Crystal, Symmetry, Method, CBM effective mass [m0]
orthorhombic LaCaLiS3, "Pnma, no. 62", r²SCAN, 0.95